{"formula": "oxygen vacancy in amorphous InGaZnO4", "case": "mean over samples", "xc": "HSE", "remark": "a learned potential made the glass; not checked against measurements", "long-range migration barrier from the lowest-energy site, charge state +2 [eV]": 1.42}
{"formula": "missing oxygen atom in amorphous In-Ga oxide with an In-to-Ga atomic ratio of 2:1", "case": "180-atom supercell, sample 2", "xc": "r²SCAN", "remark": "a learned potential made the glass; not checked against measurements; the highest saddle's energy is only estimated", "long-range migration barrier from the lowest-energy site, charge state +2 [eV]": 1.18}